{"compound": "β-Si₃N₄(0001) termination carrying 6.0 NH₂ + 6.0 NH per nm²", "system": "Zr atom (bonded to 4 Cl, and to N of the surface) of intact adsorbed ZrCl4, 0.67 nm⁻² coverage", "method": "r²SCAN ΔSCF on r²SCAN+rVV10 geometries", "remark": "not checked against measurements; less sure for a transition metal in a compound", "initial-state contribution to the zirconium 3d5/2 chemical shift from zirconium with 4 bonded chlorine neighbours in ZrCl₄ vapour [eV]": -1.40}